Computed values

GaSr₂ [I4/mmm]
functional: r2SCAN+rVV10
worst-axis ρ0λ: 44.5 ×10⁻¹⁶ Ω m²

Ca(SCN)₂ (calcium thiocyanate) [C2/c], at 300 K
functional: r2SCAN
phonon frequency at 50% of cumulative κ_lat (grain size 100 nm): 67 1/cm

Mn₄TaV₃ [Pmmm]
functional: r2SCAN
remark: may be wrong, to judge by measurements
spin-wave stiffness: 8000 meV Å²
exchange stiffness constant Aex: 46 pJ/m

SrLa2C [P-3m1]
functional: r2SCAN
cohesive energy of the solid: 4.42 eV/atom
DOS(EF): 0.91 per eV per atom
band value of the electronic specific heat coefficient: 8.60 mJ/(mol K²)
mass density: 4.60 g cm⁻³

BiPd₃ [Pmma]
functional: r2SCAN
bandwidth of hyperbolic dispersion: 0.00 eV

Au₂GeMg₃ [P4/mmm]
functional: r2SCAN
EFG tensor eigenvalue Vzz for Au: 1.92 ×10²¹ V/m²
electric field gradient asymmetry η at the gold nucleus: 0.00
unsigned quadrupole coupling constant (QCC) of Au: 25.4 MHz
highest Au NQR frequency: 12.7 MHz

orthorhombic Ge₃Ru₂
functional: HSE06
intrinsic S at T = 600 K (DOS scattering model): 711 μV K⁻¹
intrinsic S at T = 900 K (DOS scattering model): 466 μV K⁻¹

ZnInGaO4 [R3m]
functional: r2SCAN+SOC
thermopower S (undoped, T = 900 K): -822 μV K⁻¹

BiSn₂Sr₅ [I4/mcm]
functional: r2SCAN
net magnetization: 0.00 μB/atom

AlCuGa₂Ir₂Ti₃ [Amm2], 193Ir Mössbauer spectrum
functional: r2SCAN
Mössbauer quadrupole splitting of iridium: 2.83 mm/s
EFG tensor eigenvalue Vzz for Ir: 18.0 ×10²¹ V/m²
electric field gradient asymmetry η at the iridium nucleus: 0.35

monolayer gallium germanium telluride stacked on monolayer tin monosulfide
functional: r2SCAN+rVV10 with HSE06 band edges
remark: this method failed a lab check: barrier for holes
valence-band edge of SnS above that of GaGeTe: 0.252 eV

AuGa₂In [R3m], 197Au Mössbauer spectrum
functional: r2SCAN
Mössbauer quadrupole splitting of gold: 1.37 mm/s
EFG tensor eigenvalue Vzz for Au: 12.9 ×10²¹ V/m²
electric field gradient asymmetry η at the gold nucleus: 0.00

K₂Pb(OH)₆ (potassium hexahydroxyplumbate) [R3̄], at 300 K
functional: r2SCAN
heat-capacity-weighted mean anharmonic linewidth relative to frequency (%): 3.7

Ag₂AuSr₂ [C2/m]
functional: r2SCAN
EFG tensor eigenvalue Vzz for Au: 15.7 ×10²¹ V/m²
electric field gradient asymmetry η at the gold nucleus: 0.37
unsigned quadrupole coupling constant (QCC) of Au: 208 MHz
highest Au NQR frequency: 106 MHz

Cu₅PtZn₆ [Cmmm]
functional: r2SCAN
EFG tensor eigenvalue Vzz for Pt: -4.12 ×10²¹ V/m²
electric field gradient asymmetry η at the platinum nucleus: 0.56

AtCl₃ [Cmc2₁]
functional: r2SCAN+rVV10
rms vibrational amplitude of astatine along a single axis at T = 0 K: 0.041 angstrom
rms vibrational amplitude of chlorine along a single axis at T = 0 K: 0.070 angstrom

BK₂NaP₂ [C2/m]
functional: r2SCAN+SOC
thermopower S (undoped, T = 900 K): -95 μV K⁻¹

Au₆Ba₂GaSi₂ [R3̄m]
functional: r2SCAN
EFG tensor eigenvalue Vzz for Au: -37.5 ×10²¹ V/m²
electric field gradient asymmetry η at the gold nucleus: 0.21

EuIrSi3 [I4mm], 193Ir Mössbauer spectrum
functional: r2SCAN
Mössbauer quadrupole splitting of iridium: -1.27 mm/s
EFG tensor eigenvalue Vzz for Ir: -8.21 ×10²¹ V/m²
electric field gradient asymmetry η at the iridium nucleus: 0.00

Ca₂Pt₂Zn₁₅ [R3̄m]
functional: r2SCAN
EFG tensor eigenvalue Vzz for Pt: 3.29 ×10²¹ V/m²
electric field gradient asymmetry η at the platinum nucleus: 0.00

Ca₅Ga₂Sb₆ [Pbam]
functional: HSE06+SOC
Seebeck coefficient along c at zero doping and T = 900 K: -3 μV K⁻¹

AgAsSr [P6₃/mmc]
functional: HSE06+SOC
intrinsic σ/τ along the a axis at 300 K: 0.0014 ×10¹⁸ per Ω m s
intrinsic σ/τ along the a axis at 600 K: 0.094 ×10¹⁸ per Ω m s
intrinsic σ/τ along the a axis at 900 K: 0.48 ×10¹⁸ per Ω m s
σcc/τ at zero doping and T = 300 K: 0.00023 ×10¹⁸ per Ω m s
σcc/τ at zero doping and T = 600 K: 0.017 ×10¹⁸ per Ω m s
σcc/τ at zero doping and T = 900 K: 0.096 ×10¹⁸ per Ω m s

Co₂O₉Sr₃Ta [C2]
functional: r2SCAN
Weiss temperature: 220 K

rhombohedral bismuth telluride (0001)/cubic beryllium selenide (110) heterostructure
functional: r2SCAN+rVV10 with HSE06 band edges
valence-band edge of Bi₂Te₃ above that of BeSe: 1.10 eV
conduction-band edge of Bi₂Te₃ above that of BeSe: -2.15 eV